Q: What does DFT-HSE06 give for zinc-blende gallium(III) antimonide (space group F-43m)?
A: The calculated smallest valence-to-conduction band gap at the same k-point is 0.807 eV.
As measured, it has a band gap of 0.67 eV (zincblende, 300 K).